Simulation summary

| compound | symmetry | case | method | result |
|---|---|---|---|---|
| Sc₀.₇Ti₂.₃InN | Pm3̄m | chemically disordered alloy | r2SCAN meta-GGA | mean Sc–N NN distance 2.19 Å; mean Ti–N NN distance 2.11 Å |
| In₀.₇₅Mo₀.₂₅P | F4̄3m | chemically disordered alloy | r²SCAN+rVV10 | mean In–P NN distance 2.55 Å; mean Mo–P NN distance 2.39 Å |
| Y₀.₅Gd₀.₅TiO₃ | Pnma | chemically disordered alloy | r²SCAN+U | mean Y–O NN distance 2.44 Å; mean Gd–O NN distance 2.47 Å |
| V₀.₂₅Ta₀.₇₅B₂ | P6/mmm | chemically disordered alloy | r2SCAN meta-GGA | mean V–B NN distance 2.38 Å; mean Ta–B NN distance 2.41 Å |
| BaMo₀.₅Sn₀.₅(PO₄)₂ | P1̄ | chemically disordered alloy | r²SCAN+U | mean Mo–O NN distance 2.03 Å; mean Sn–O NN distance 2.04 Å |
| (Nb₀.₂₅Cr₀.₇₅)₂AlC | P6₃/mmc | chemically disordered alloy | r2SCAN meta-GGA | mean Nb–C NN distance 2.12 Å; mean Cr–C NN distance 2.02 Å |
| Hf0.9Zr0.1O2 | Pbca | random alloy | r2SCAN meta-GGA | mean Hf–O NN distance 2.15 Å; mean Zr–O NN distance 2.16 Å |
| V₀.₇₃₃Ni₀.₂₆₇B | Cmcm | chemically disordered alloy | r2SCAN meta-GGA | mean V–B NN distance 2.23 Å; mean Ni–B NN distance 2.21 Å |
| Ge0.933Mg0.067Te | R3m | random alloy | r²SCAN+rVV10 | mean Ge–Te NN distance 3.02 Å; mean Mg–Te NN distance 2.99 Å |
| Mg₀.₈₅₇Zn₀.₁₄₃V₂O₆ | C2/m | chemically disordered alloy | r2SCAN meta-GGA | mean Mg–O NN distance 2.13 Å; mean Zn–O NN distance 2.13 Å |
| Fe₀.₂₅Cd₀.₇₅Pt | P4/mmm | chemically disordered alloy | r2SCAN meta-GGA | average NN distance d(Fe–Fe) 2.88 Å; mean Fe–Cd NN distance 2.98 Å; mean Fe–Pt NN distance 2.73 Å; average NN distance d(Cd–Cd) 2.94 Å; mean Cd–Pt NN distance 2.83 Å |
| SrW₀.₂₅Mo₀.₇₅O₄ | I4₁/a | chemically disordered alloy | r2SCAN meta-GGA | mean W–O NN distance 1.79 Å; mean Mo–O NN distance 1.77 Å |
| SrCaCuO₃ | Immm | chemically disordered alloy | r2SCAN meta-GGA | mean Sr–O NN distance 2.56 Å; mean Ca–O NN distance 2.49 Å |
| SrZr₀.₃₇₅Sn₀.₆₂₅O₃ | Pnma | chemically disordered alloy | r2SCAN meta-GGA | mean Zr–O NN distance 2.09 Å; mean Sn–O NN distance 2.07 Å |
| Gd₀.₂₅Y₀.₇₅NbO₄ | C2/c | chemically disordered alloy | r2SCAN meta-GGA | mean Gd–O NN distance 2.39 Å; mean Y–O NN distance 2.36 Å |
| (Ni₀.₃₇₅Mg₀.₆₂₅)₂V₂O₇ | P2₁/c | chemically disordered alloy | r²SCAN+U | mean Ni–O NN distance 2.06 Å; mean Mg–O NN distance 2.08 Å |
| La₀.₁₂₅Bi₀.₈₇₅VO₄ | I4₁/amd | chemically disordered alloy | r2SCAN meta-GGA | mean La–O NN distance 2.50 Å; mean Bi–O NN distance 2.45 Å |
| Ti₀.₂₅V₀.₇₅Al₃ | I4/mmm | chemically disordered alloy | r2SCAN meta-GGA | mean Ti–Al NN distance 2.77 Å; mean V–Al NN distance 2.75 Å |
| Mn₀.₇₅Co₀.₂₅B | Pnma | chemically disordered alloy | r2SCAN meta-GGA | mean Mn–B NN distance 2.17 Å; mean Co–B NN distance 2.16 Å |
| SiGe (10.9% Ge) | Fd3̄m | chemically disordered alloy | r2SCAN meta-GGA | average NN distance d(Si–Si) 2.36 Å; mean Si–Ge NN distance 2.39 Å; average NN distance d(Ge–Ge) 2.43 Å |
| Cr₀.₇₅Ti₀.₂₅N | Fm3̄m | chemically disordered alloy | r2SCAN meta-GGA | mean Cr–N NN distance 2.08 Å; mean Ti–N NN distance 2.10 Å |
| Sc₀.₂₅In₀.₇₅NbO₄ | P2/c | chemically disordered alloy | r2SCAN meta-GGA | mean Sc–O NN distance 2.13 Å; mean In–O NN distance 2.17 Å |
| Cr2Ga0.75Ge0.25C | P63/mmc | random alloy | r2SCAN meta-GGA | mean Cr–Ga NN distance 2.68 Å; mean Cr–Ge NN distance 2.66 Å; average NN distance d(Ga–Ga) 2.95 Å; mean Ga–Ge NN distance 2.99 Å; average NN distance d(Ge–Ge) 3.04 Å |
| LaV₀.₂₅Y₀.₇₅O₃ | P2₁/c | chemically disordered alloy | r²SCAN+U | mean V–O NN distance 2.08 Å; mean Y–O NN distance 2.25 Å |